Calculated properties

Within LDA, tetragonal (P42/nmc) ZrO2 with Ce on 12.5% of the cation sites (clamped to the polar phase's (001) plane at +2% biaxial strain, in its own lowest orientation, one quasi-random Zr28Ce4O64 cell) (remark: the same calculation in r2SCAN+rVV10 missed its lab check; the tetragonal cell is distorted, and is tetragonal only on average) is found to have a mean strain-clamped static permittivity, electronic plus ionic of 20.5, a static κ normal to the film at fixed strain, in-plane fourfold axis of 21.8, a minimum principal static dielectric constant (clamped, constant strain) of 17.1, a middle principal static relative permittivity at fixed strain of 22.0 and a largest eigenvalue of the static dielectric tensor at fixed strain of 22.3.
monoclinic (P21/c) Hf0.5Zr0.5O2 with Co on 9.38% of the cation sites and compensating vacancies on 4.69% of the O sites (stress-free, one quasi-random Zr15Hf14Co3O61 cell) was studied in r2SCAN+rVV10, where its mean strain-clamped static permittivity, electronic plus ionic equals 17.6, its minimum principal static dielectric constant (clamped, constant strain) equals 15.5, its middle principal static relative permittivity at fixed strain equals 18.3 and its largest eigenvalue of the static dielectric tensor at fixed strain equals 19.0.
polar orthorhombic Hf0.25Zr0.75O2 (space group 29) with a cation-site Ce fraction of 6.25% (stress-free, one quasi-random Zr23Hf7Ce2O64 cell) was studied in r²SCAN, where its mean strain-clamped static permittivity, electronic plus ionic equals 26.1, its static dielectric tensor component ε11 at fixed strain, with 1 along the long axis a equals 22.2, its static dielectric constant along b at fixed strain equals 28.0 and its polar-axis (c) static dielectric constant, strain-clamped equals 28.0.
Within r2SCAN+rVV10 with PBEsol's Born charges and ε∞, rutile TiO2 with 2 Sc for Ti and 1 O vacancy in 8 formula units (lowest arrangement found, (001) film at +2% biaxial strain, space group Imm2, the ideal rutile cell's axes a ≤ b, single domain at 0 K and fixed strain) (remark: this method missed its lab check; undoped rutile TiO2 comes out much too soft) is found to have an average static dielectric constant of 46.8, a static relative permittivity along the film normal of 38.1, a zero-frequency relative permittivity along a of 51.2, a static permittivity εb of 51.2 and a static dielectric constant along c of 38.1.
Within LDA, a (001)-oriented anatase TiO2/SnO2 superlattice (1 and 1 cation planes in turn, stress-free, space group I-4m2, the ideal anatase cell's axes a ≤ b, single domain at 0 K and fixed strain) (remark: the same calculation in r2SCAN+rVV10 missed its lab check) is found to have an average static dielectric constant of 35.3, a total (electronic + ionic) out-of-plane dielectric constant of 13.3, a zero-frequency relative permittivity along a of 46.3, a static permittivity εb of 46.3 and a static dielectric constant along c of 13.3.
the tetragonal (P42/nmc) phase of ZrO2 doped with Cr on 12.5% of cation sites, with 3.12% of the O sites vacant for charge compensation (stress-free, one quasi-random Zr28Cr4O62 cell) was studied in LDA (remark: the same calculation in r2SCAN+rVV10 missed its lab check; the tetragonal cell is distorted, and is tetragonal only on average; the gap is narrow, which makes responses unsure), where its mean strain-clamped static permittivity, electronic plus ionic equals 28.4, its minimum principal static dielectric constant (clamped, constant strain) equals 22.8, its middle principal static relative permittivity at fixed strain equals 27.2 and its largest eigenvalue of the static dielectric tensor at fixed strain equals 35.2.
Within HSE06, Hf0.5Zr0.5O2 in the monoclinic P21/c phase, Y substituting on 3.12% of cation sites and H on 1.56% of anion sites (stress-free, one quasi-random Zr16Hf15YO63H cell) is found to have a mean strain-clamped static permittivity, electronic plus ionic of 17.9, a minimum principal static dielectric constant (clamped, constant strain) of 15.2, a middle principal static relative permittivity at fixed strain of 18.5 and a largest eigenvalue of the static dielectric tensor at fixed strain of 20.1.
Within PBEsol, rutile TiO2 ((111) film at +1% biaxial strain, space group C2, the ideal rutile cell's axes a ≤ b, single domain at 0 K and fixed strain) (remark: the same calculation in r2SCAN+rVV10 missed its lab check; undoped rutile TiO2 comes out much too soft) is found to have an average static dielectric constant of 410, a static relative permittivity along the film normal of 393, a zero-frequency relative permittivity along a of 225, a static permittivity εb of 225 and a static dielectric constant along c of 780.